gaseous La(iPrCp)⁻, anion of: (isopropylcyclopentadienyl)lanthanum
functional: ωB97M-V//ωB97X-D3(BJ)
2S+1 (ground state): 2

gaseous HfHF2⁺, cation of: difluorohydridohafnium
functional: ωB97M-V//ωB97X-D3(BJ)
2S+1 (ground state): 1

gaseous RuHCl2
functional: ωB97M-V//PBE0-D3(BJ)
ground-state 2S+1: 4